Q: What does r²SCAN+rVV10 give for one Mg atom on free-standing monolayer 1T-ZrS2 with one S vacancy in the upper face (at the transition state for passing through)?
A: The height above the sheet's mid-plane is 1.15 Å, the Bader charge of Mg is 1.49 e, the shortest Mg-S distance is 2.46 Å, the shortest Mg-Zr distance is 2.93 Å and the deformation energy of the sheet is 2.36 eV.